Calculated properties

At the r2SCAN on HSE06 geometries level, interstitial Ir in alpha-Al2O3 [R-3c] (charge +2, spin 1/2, about Ci symmetry, nucleus: O with 4 Al at 1.85 to 1.99 Å, 4.68 Å from the atom with the most spin, mean of 2 alike) shows a C_Q(¹⁷O) of 2.19 MHz and a Voronoi atomic spin population ρ of 0.006 electrons. At the DFT-HSE06 level, W on Hf's site next to Y on Zr's site in HfZrO4 [Pc] (polar orthorhombic phase, Hf and Zr in alternate (001) planes, charge -1, spin 1, about C1 symmetry, nucleus: O with 1 W at 2.10 Å, 2 Zr at 2.15 to 2.30 Å and 1 Hf at 2.22 Å, 2.1 Å from the atom with the most spin) (remark: the sign means little, as η is near 1) shows a C_Q(¹⁷O) of -1.50 MHz and an EFG asymmetry (V_xx − V_yy)/V_zz of 0.99. According to PBEsol on HSE06 geometries, N on O's site next to interstitial H in HfO2 [Pca21] (charge -1, spin 1/2, on the O site with 3 Hf at a mean 2.10 Å, about C1 symmetry, nucleus: O with 1 H at 2.00 Å and 4 Hf at 2.12 to 2.24 Å, 2.21 Å from the atom with the most spin) (remark: this charge is never the stable one; the electron may be partly the host's own; the sign means little, as η is near 1) has a C_Q(¹⁷O) of 1.00 MHz. At the r2SCAN on HSE06 geometries level, Cd substituting for Zr in baddeleyite (ZrO2) (charge -1, spin 1/2, about C1 symmetry, nucleus: O with 3 Zr at 2.14 to 2.24 Å and 1 Cd at 2.34 Å, 2.68 Å from the atom with the most spin) (remark: this charge is never the stable one) shows a C_Q(¹⁷O) of -1.02 MHz and a Voronoi atomic spin population ρ of 0.035 electrons. At the r2SCAN on HSE06 geometries level, a complex of Si substituting for Y and an O vacancy in cubic Y2O3 [Ia-3, No. 206] (charge +2, spin 1/2, on the Y site with 6 O at a mean 2.28 Å, about C1 symmetry, nucleus: O with 1 Si at 1.68 Å and 3 Y at 2.46 to 2.76 Å, 2.46 Å from the atom with the most spin) shows a C_Q(¹⁷O) of -3.81 MHz and a Voronoi atomic spin population ρ of 0.044 electrons. According to r2SCAN on HSE06 geometries, a complex of Fe substituting for Ga and Sn substituting for Ga in β-Ga2O3 [C2/m, No. 12] (charge +1, spin 5/2, on the Ga site with 6 O at a mean 2.00 Å and the Ga site with 6 O at a mean 2.00 Å, about C1 symmetry, nucleus: O with 2 Ga at 1.89 to 2.13 Å, 1 Sn at 2.09 Å and 1 Fe at 2.10 Å, 2.1 Å from the atom with the most spin) has a C_Q(¹⁷O) of -2.50 MHz and a Voronoi atomic spin population ρ of 0.078 electrons.